{"formula": "hydroxylated α-cristobalite SiO₂(101) with 4.9 single silanols per nm²", "case": "reaction O-SiMe3* + O3 → O-SiMe2(CH2-OOOH)* (oxidant's insertion; following O-H* + SiMe3(NMe2) → O-SiMe3* + HNMe2; the grafted Si is bonded to one O of the surface), slab model with a 1.63 nm² lateral cell", "xc": "RPBE//r2SCAN+rVV10", "remark": "not checked against measurements; a spin crossing wasn't calculated; one determinant describes ozone poorly", "activation energy with respect to the adsorbed reactant [eV]": 0.82, "relative energy of the transition state (zero = separated reactants) [eV]": 0.94, "activation energy of the reverse reaction [eV]": 2.21, "energetic span of the reaction path (largest rise from any state to a later one) [eV]": 0.94}
{"formula": "Si(111) with every top Si atom bearing a single H", "case": "etch step (*Si)SiH2Cl + H2O(g) → *SiH + SiH2Cl(OH)(g) (H2O breaking the last Si-Si back bond), periodic surface cell, 1.15 nm² in area", "xc": "rev-vdW-DF2//r2SCAN+rVV10", "remark": "r2SCAN+rVV10 missed its lab check on barriers", "reaction barrier with respect to the adsorbed reactant [eV]": 1.31, "apparent activation barrier relative to the separated reactants [eV]": 1.12, "energy barrier of the back reaction from the adsorbed products [eV]": 1.90, "highest overall barrier between any state and a later state, with the desorption step counted [eV]": 1.31}